DFT results

Formula, Symmetry, Theory, Result
Mg2PdO4, Imma, DFT (r2SCAN), average LO phonon energy 72 meV
YbPdGa2, Cmcm, DFT (r2SCAN), average frequency weighted by the Yb partial VDOS 85 cm⁻¹; average frequency weighted by the Pd partial VDOS 118 cm⁻¹; average frequency weighted by the Ga partial VDOS 141 cm⁻¹